Computed values

RuAsSe (P21/c), (0 0 1) face, 8.5-Å-thick slab / revTPSS (remark: doubtful: it includes the strain energy of another functional's geometry) / surface energy: 0.96 J/m²
In2Al2N3P (P3m1), (11-20) face, 5.1-Å-thick slab / SevenNet-l3i5 (machine-learned potential) / surface energy: 0.73 J/m²
CrFe5Al4 (P4/mmm), (1 1 0) face, 8.0-Å-thick slab / PET-OMat-S (machine-learned potential) / surface energy: 2.11 J/m²
Ni2AgIn (P-3m1), (10-10) face, 14.6-Å-thick slab / PET-OMat-S (machine-learned potential) (remark: doubtful: the cells may differ in a second way, such as a distortion that only some of them made, so their differences needn't come from the stated change) / surface energy: 1.15 J/m²
CdInSbS (R3m), (11-20) face, 8.8-Å-thick slab / PBEsol / surface energy: 0.30 J/m²
LiBaGaP2 (C2/m), (1 0 0) face, 10.8-Å-thick slab / vdW-DF-C09 (remark: doubtful: it includes the strain energy of another functional's geometry) / surface energy: 1.15 J/m²
Pt5PdZn4 (P4/mmm), (1 0 1) face, 11.1-Å-thick slab / PET-OMat-S (machine-learned potential) / surface energy: 1.58 J/m²
TiCu4 (I4/m), (100) surface, 5.8 Å film / PET-OMAD-S (machine-learned potential) / surface energy: 2.27 J/m²
zincblende beryllia, (1 1 0) face, 5.4-Å-thick slab / PBEsol / surface energy: 1.61 J/m²
SrMgCu2Ga2 (P-3m1), (11-20) face, 8.5-Å-thick slab / PBEsol / surface energy: 1.03 J/m²
PdSn4 (P4/nbm), (1 0 1) face, 8.5-Å-thick slab / PBEsol / surface energy: 0.62 J/m²
CoPS (Pmn21), (010) surface, 13.1 Å film / PBEsol / surface energy: 1.72 J/m²
NaAg2TlSe2 (P-3m1), (11-20) face, 11.1-Å-thick slab / WC (remark: doubtful: it includes the strain energy of another functional's geometry) / surface energy: 0.40 J/m²
ZrMo2SiC4 (P3m1), (11-20) surface, 6.8 Å film / HISS+SOC (remark: doubtful: it includes the strain energy of another functional's geometry) / surface energy: 2.15 J/m²
Ta2Nb5 (R-3m), (0001) face, 13.3-Å-thick slab / LDA (remark: doubtful: it includes the strain energy of another functional's geometry) / surface energy: 3.04 J/m²
Rb2CuCl2Br2 (Cmce), (0 0 1) face, 7.1-Å-thick slab / PBEsol / surface energy: 0.13 J/m²
LuBiO4 (P2/c), (0 1 0) face, 10.8-Å-thick slab / HSE06 (remark: doubtful: the cells may differ in a second way, such as a distortion that only some of them made, so their differences needn't come from the stated change) / surface energy: 0.97 J/m²
Ta4W5 (I4/mmm), (1 0 1) face, 9.1-Å-thick slab / r2SCAN+SOC (remark: doubtful: it includes the strain energy of another functional's geometry) / surface energy: 3.55 J/m²
Pt7Au2 (P-31m), (0001) surface, 20.6 Å film / PBEsol / surface energy: 1.75 J/m²
CaNi2In2 (I4/mmm), (1 0 0) face, 6.5-Å-thick slab / vdW-DF (remark: doubtful: it includes the strain energy of another functional's geometry) / surface energy: 0.83 J/m²
SnO2 (Fd-3m), (001) surface, 6.7 Å film / PBEsol / surface energy: 0.94 J/m²
UCoGe (Pnma), (0 1 0) face, 6.5-Å-thick slab / MACE-MPA-0 (machine-learned potential) / surface energy: 1.52 J/m²
Ta5W4 (I4/mmm), (1 1 0) face, 13.7-Å-thick slab / PBEsol / surface energy: 2.97 J/m²
CsRb2LaF6 (C2/m), (0 1 0) face, 14.0-Å-thick slab / PBEsol / surface energy: 0.17 J/m²